First-principles data

formula & symmetry & case & theory & remark & ionization potential [eV] \\
\hline
Mg3S2Se & Cc & (010) surface, 18.3 Å film & HSE06 hybrid DFT & - & 6.94 \\
Sr$_2$AlBiO$_6$ & I4/m & (100) surface plane, film 11.1 angstroms in thickness & EV93 & - & 5.12 \\
Mo$_2$SSe$_3$ & Pmc2$_1$ & 2D sheet, 1 layer thick & rVV10 & doubtful & 5.75 \\
Hg$_2$Zn$_3$Te$_5$ & Cm & (010) surface plane, film 4.4 angstroms in thickness & HSEsol & - & 5.77 \\
Sc$_2$AlNbO$_7$ & Cm & (010) surface plane, film 13.3 angstroms in thickness & HSE06 hybrid DFT & - & 7.32 \\
Hg$_3$S$_2$Se & Cc & (010) surface plane, film 6.3 angstroms in thickness & HISS & - & 6.28 \\
Ba$_4$Bi$_2$S & C2/m & (100) surface plane, film 12.3 angstroms in thickness & HSE06 hybrid DFT & - & 2.43 \\
TiGeO$_4$ & C2/m & (100) surface plane, film 14.0 angstroms in thickness & DFT-LDA & - & 6.54 \\
InGaAl2N4 (indium gallium aluminum nitride) & #12 & (010) slab, 6.0 Å film & HSE06 hybrid DFT & - & 5.11 \\
RbCdGeAs$_2$ & P-1 & (001) surface plane, film 12.2 angstroms in thickness & HISS & - & 4.63 \\
Sn$_4$SeTe$_3$ & P2/c & (110) surface plane, film 11.1 angstroms in thickness & HLE17 & - & 5.26 \\
CaCuBi & P6$_3$mc & (10-10) surface plane, film 4.0 angstroms in thickness & GGA-PBEsol & - & 3.60 \\
AgTl$_3$Te$_2$ & P2$_1$/c & (010) surface plane, film 11.1 angstroms in thickness & sX-LDA & doubtful: differences from other cells or methods may come from unequal k-meshes, smearings or other settings & 4.92 \\
Cd$_4$ZnS$_5$ & Imm2 & (010) surface plane, film 10.2 angstroms in thickness & GGA-PBEsol & - & 5.94 \\
GaAlS$_3$ & Cmc2$_1$ & 2D sheet, 2 ML & PBEsol+D3 & - & 6.50 \\
Li$_2$MgTiO$_4$ & I-4m2 & (100) surface plane, film 4.0 angstroms in thickness & WC & - & 5.69 \\